| Formula | System | Method | Remark | Result |
|---|---|---|---|---|
| free-standing ZrO₂ slab (parent phase: polar orthorhombic Pca21, orientation: (101), cation layers: 4) | c as polar axis, positive polar surface functionalized with OH⁻ and negative one with H⁺, areal density 1 per 37 Å² each | LDA on r²SCAN+rVV10 geometries | not checked against measurements; the bare film is only metastable | energy of reaction of the pristine film with H₂O, per charge pair formed on its faces (negative if exothermic) -2.562 eV |
| a free-standing (010) film of 6 cation layers cut from polar orthorhombic (Pca21) HfO2 | polar axis c, with 1 × (O replaced by NH) on each face per 26 Å² cell | r²SCAN+rVV10 | not checked against measurements; the bare film is only metastable | ΔE per O → NH substitution vs. the bare slab (NH₃ in, H₂O out, negative if favorable) 1.136 eV |
| free-standing Hf₀.₅Zr₀.₅O₂ slab (parent phase: polar orthorhombic Pca21, orientation: (101), cation layers: 12) | c as the polar axis, Hf and Zr alternating plane by plane, 37 Å² slab cell with 1 × (F replacing O on its negative face plus F⁻ added on its positive face) | r²SCAN on r²SCAN+rVV10 geometries | not checked against measurements; the bare film is only metastable | reaction energy per pair of surface charges added to the bare film, consuming HF and releasing H₂O (negative = favorable) -4.667 eV |